{"formula": "monoclinic ZrO2", "sg": "P21/c", "case": "Ge on Zr's site next to Mg on Zr's site, charge -1, spin 1/2, about C1 symmetry, nucleus: Zr with 7 O at 2.01 to 2.33 Å, 2.16 Å from the atom with the most spin", "xc": "r²SCAN on HSE06 geometries", "remark": "this charge is never the stable one; the isotropic part lacks core polarization; in a test radical the isotropic part was over 25% off the all-electron value", "⁹¹Zr anisotropic hyperfine coupling constant b (A∥ = a + 2b) [MHz]": -0.61}
{"formula": "O vacancy decorated with 2 H near the interface of amorphous HfO2 on amorphous SiO2 (model no. 2)", "case": "0.3 Å into the amorphous HfO2 from interface 1", "xc": "DFT (r2SCAN)", "remark": "one site in one model; a lower structure may be missing; includes a wider rearrangement of the stack; its depth differs with its charge; not checked against measurements", "Eb (positive = bound) vs. 2 isolated interstitial H atoms 3.9 Å into a-SiO2, EF at midgap of a-HfO2 [eV]": 0.32}
{"formula": "otherwise H-terminated InN(0001)", "case": "reaction OH* + H* → O* + H2(g) (elimination from an adsorbed fragment; the group's H leaves with the other site's H) at two neighbouring top atoms (In-OH and In-H), H on three top atoms in four, 1.30 nm² cell", "xc": "ωB97M-V//r²SCAN+rVV10", "remark": "not checked against measurements; the surface rearranged as it relaxed", "activation barrier [eV]": 1.62, "energy barrier of the reverse surface reaction, from adsorbed products [eV]": 0.45}
{"formula": "sapphire (Al2O3)", "case": "pair made of Hf substituting for Al and F substituting for O, charge -1, spin 1/2, about C1 symmetry, nucleus: Al with 1 F at 1.76 Å and 5 O at 1.93 to 2.01 Å, 3.01 Å from the atom with the most spin", "xc": "r²SCAN on HSE06 geometries", "remark": "the isotropic part lacks core polarization", "isotropic hyperfine parameter a for ²⁷Al [MHz]": 72.0, "²⁷Al anisotropic hyperfine constant b (A∥ = a + 2b) [MHz]": 6.29}
{"formula": "c-Si", "case": "pair made of an interstitial Li atom and a substitutional Zn atom, charge 0, spin 1/2, about C1 symmetry, nucleus: Si with 3 Si at 2.33 to 2.37 Å, 1 Zn at 2.45 Å and 1 Li at 2.65 Å, 3.85 Å from the atom with the most spin", "xc": "PBEsol on HSE06 geometries", "remark": "probably depends on the cell's size", "local spin population from Voronoi analysis [electrons]": 0.064}
{"formula": "interstitial metal impurity, Ge, in hydrogenated amorphous Si with 10 at.% H", "case": "charge 0, mean over cells", "xc": "r²SCAN+rVV10 on r²SCAN geometries", "remark": "not checked against measurements; a learned potential made the glass; a saddle is unconfirmed; an electronic state is unsure; may be too low, as a lower state was found", "barrier to diffuse 10 Å from its lowest-energy site [eV]": 2.46}
{"formula": "amorphous oxide with a metal composition of In:Ga:Zn = 2:3:1", "case": "O atom (of those within 4 Å) whose 1s level changes most at an O vacancy (charge 0)", "xc": "r²SCAN with half a core hole", "remark": "such values missed their lab check; a learned potential made the glass; some sites may ionize in a larger cell; some sites include a lasting rearrangement of the glass", "average O K-edge XAS onset for the 3 atoms with 3 In and 1 Zn nearest neighbors (σ_abs = 0.25 Mb, 1 eV broadening, calibrated against the measured peak of ZnO) [eV]": 531.08, "average O K-edge XAS onset for the 5 atoms with 1 In and 2 Ga nearest neighbors (σ_abs = 0.25 Mb, 1 eV broadening, calibrated against the measured peak of ZnO) [eV]": 531.68, "site-averaged O K-edge XANES onset energy (4 sites with 1 In, 1 Ga, and 1 Zn nearest neighbors, 0.25 Mb cross-section criterion, 1 eV broadening, energy scale aligned with the measured ZnO peak) [eV]": 531.55, "normalized first moment of the O K-edge absorption spectrum over 528–548 eV (1 eV broadening, calibrated to the measured ZnO peak, 32-site average) [eV]": 538.71, "centroid energy Ec of the O K-edge X-ray absorption spectrum (integration window 528–548 eV, 1 eV broadening, measured ZnO peak as energy calibrant, smallest value for 32 sites) [eV]": 538.08, "O K-edge absorption centroid (528–548 eV, 1 eV broadening, calibrated to the measured ZnO peak, maximum over 32 sites) [eV]": 539.60}
{"formula": "amorphous InZnO_x (In/Zn = 1/2)", "case": "In atom (bonded to 5 O; 2.32 Å from the defect) at an O vacancy (charge +2; the missing O was bonded to 2 In and 1 Zn; nearest metals In at 2.1 Å, Zn at 2.2 Å, In at 2.3 Å, Zn at 2.6 Å and Zn at 3.2 Å)", "xc": "HSE06 on r²SCAN geometries", "remark": "such values missed their lab check, which had only other elements; a learned potential made the glass", "¹¹⁵In quadrupolar coupling constant C_Q [MHz]": -324}